[r2SCAN+rVV10] (001)-oriented C10H8N6Se2Zn surface (Cmce), terminated by Se over C, N (out of C2N3) and Zn, from the bulk band edges: conduction band minimum below the vacuum level = 5.20 eV
[HSE06] (010)-oriented CdMgTe2 surface (Pmc2_1), terminated by MgTe over CdTe, from the bulk band edges: conduction band minimum below the vacuum level = 3.65 eV